Calculated properties

| formula | space group | case | functional | remark | isotropic part of the ¹³⁹La hyperfine tensor [MHz] | anisotropic ¹³⁹La hyperfine coupling constant b (A∥ = a + 2b) [MHz] |
|---|---|---|---|---|---|---|
| hexagonal La2O3 | P-3m1 | nearest-neighbor N_O–Zr_La pair, charge +3, spin 1/2, on the O site with 4 La at a mean 2.39 Å, about C1 symmetry, nucleus: La with 7 O at 2.31 to 2.94 Å and 1 N at 2.70 Å, 2.7 Å from the atom with the most spin | DD-PBE0 on HSE06 geometries | the isotropic part lacks core polarization | 31.0 | 14.1 |